Computed values

| Compound | Symmetry | Theory | Remark | Result | measured |
|---|---|---|---|---|---|
| Al2Cu4Sr3 | C2/m | r²SCAN | - | plasma energy 3.51 eV; RMS Fermi velocity 4.88 ×10⁵ m/s; resistivity–mean free path product (ρλ) 21.9 ×10⁻¹⁶ Ω m²; minimum unscreened plasma frequency 1.80 eV; plasma frequency along the direction where it is highest 4.76 eV; resistivity × MFP along the best axis 13.9 ×10⁻¹⁶ Ω m² | - |
| TiZrSc | P-6m2 | r²SCAN | - | ⟨q_Bader⟩(Sc) 0.94 e; ⟨q_Bader⟩(Zr) 0.11 e; ⟨q_Bader⟩(Ti) -1.05 e | - |
| Sc2IO6 | P4_2/mnm | r²SCAN | - | V/N 12 Å³/atom | - |
| K3CrO4 | Fmm2 | r²SCAN+U | - | average electron effective mass 12.00 m0 | - |
| Ag4Au5Bi | P4/mmm | r²SCAN | - | enthalpy of formation 0.0 eV per atom | - |
| Tm2CaS4 | Pnma | r²SCAN | 4f levels left out | distance to the convex hull 0.0 meV/atom; ρ 5.25 g/cm3 | density 5.25 g/cm³ (orthorhombic) |
| Rh2Mg2La | P4/mbm | r²SCAN | - | D(EF) 0.30 per eV per atom | - |
| ZnPt4Y2Si3 | P-4m2 | r²SCAN | - | bulk modulus 160 GPa | - |
| Pd4RhFe3 | Pmma | r²SCAN | - | per-atom electron population of the occupied Fe(3d) states 6.5; normalized first moment of the occupied Fe 3d projected density of states about EF -3.31 eV; per-atom electron population of the occupied Rh(4d) states 8.4; normalized first moment of the occupied Rh 4d projected density of states about EF -2.55 eV; per-atom electron population of the occupied Pd(4d) states 9.3; normalized first moment of the occupied Pd 4d projected density of states about EF -3.34 eV | - |
| Cu9YSi2 | I4_1/amd | r²SCAN | - | per-atom electron population of the occupied Y(4d) states 2.2; normalized first moment of the occupied Y 4d projected density of states about EF -2.47 eV; per-atom electron population of the occupied Cu(3d) states 9.7; normalized first moment of the occupied Cu 3d projected density of states about EF -3.33 eV; per-atom electron population of the occupied Si(3p) states 3.5; normalized first moment of the occupied Si 3p projected density of states about EF -4.16 eV | - |
| Hf2GaAs3 | P-4m2 | r²SCAN | - | interband contribution to ε2 at 0.5 eV 38; interband contribution to ε2 at 0.75 eV 41; interband contribution to ε2 at 1 eV 21; interband contribution to ε2 at 1.25 eV 14; interband contribution to ε2 at 1.5 eV 11; interband contribution to ε2 at 2 eV 12 | - |
| MoBiF6 | R-3 | HSE06 | - | maximum absolute local magnetic moment on Mo (atomic-sphere integration) 1.76 μB | - |
| MgNiCuGa | F-43m | r²SCAN | - | D(EF) 0.36 per eV per atom | - |
| YCr4Al8 | I4/mmm | r²SCAN | - | average spin moment ms per Cr site including the moments it induces 2.97 μB | - |
| FeNi4S4 | I-42m | r²SCAN | - | elastic constant C11 140 GPa; elastic constant C12 62.9 GPa; elastic constant C13 76.2 GPa; elastic constant C33 140 GPa; elastic constant C44 42.4 GPa; elastic constant C66 52.9 GPa | - |
| Sn4SbSeS2 | P2/m | r²SCAN+rVV10 | - | V/N 26 Å³/atom | - |